DFT (r2SCAN) predicts that MnCo2Ga3 intermetallic [#123] has a formation energy from the elements of -0.17 eV/atom.

r²SCAN+rVV10 predicts that C2H6SeSCl2 [#4] has a formation energy from the elements of -0.27 eV/atom.